With r2SCAN+rVV10 with HSE06 band edges, we obtain for AgCu2PS4(010) on top of CdZnTe2(100) [zincblende (110)] a valence-band offset (AgCu2PS4 minus CdZnTe2) of -0.49 eV and a conduction-band offset (AgCu2PS4 minus CdZnTe2) of 0.47 eV.